scandium sesquisulfide (Fddd) | r²SCAN | ε(0): 19.5